| Crystal | Symmetry | Case | Method | Remark | Result |
|---|---|---|---|---|---|
| SrY3Zn4 | P4/mmm | neutral Zn-on-Sr antisite, 32-atom cell | r2SCAN | - | average outward movement of the atoms coordinating the defect site -0.159 Å; max. displacement of host atoms 0.178 Å |
| V3As2 | P4/m, tetragonal | gallium substitutional on arsenic (Ga(As)) (8-fold site), 1-in-16 replacement | r2SCAN | doubtful | ΔE_sub 1.28 eV |
| Y3GeTe2 | P-3m1, trigonal | (11-20) face, d_slab = 8.5 Å | LDA | - | work function φ 3.66 eV |
| CoCuSn4 | R-3m, rhombohedral | - | LDA | doubtful: it includes the strain energy of another functional's geometry | E_form -0.09 eV atom⁻¹ |
| Hf3TiS2Se6 | C2/m, monoclinic | 2D form, 1-layer slab | r²SCAN+D3(BJ) | - | E_form -1.48 eV atom⁻¹ |
| Hf5CN4 | C2/m, monoclinic | - | BEEF-vdW | doubtful: it includes the strain energy of another functional's geometry | E_form -1.58 eV atom⁻¹ |
| BaAgAlH6 | F-43m, cubic | (110) face, d_slab = 8.1 Å | PBEsol | - | valence band maximum below the vacuum level 4.65 eV |
| MgCu2GeSe4 | I-42m, tetragonal | (100) face, d_slab = 14.3 Å | PBEsol+D3 | - | calculated smallest direct gap 0.730 eV |
| TiRu5Al4 | P4/mmm, tetragonal | (110) face, d_slab = 8.5 Å | r2SCAN | - | average distance from each atom to its closest neighbor 2.566 Å; slab thickness between the outermost nuclei 6.402 Å; smallest interatomic separation 2.545 Å |
| TlPbBr3 | Cmcm | (100) surface, 8.7 Å film | r2SCAN | - | γ_surf 0.20 J/m^2 |
| PdCo2NiGe2 | P3m1, trigonal | platinum substitutional on nickel (Pt(Ni)), 1-in-6 replacement | optB88-vdW | doubtful: it includes the strain energy of another functional's geometry | ΔE_sub 0.17 eV |
| Zr2GaN | R3m, rhombohedral | (11-20) face, d_slab = 9.7 Å | TM | doubtful: it includes the strain energy of another functional's geometry | γ_surf 2.08 J/m^2 |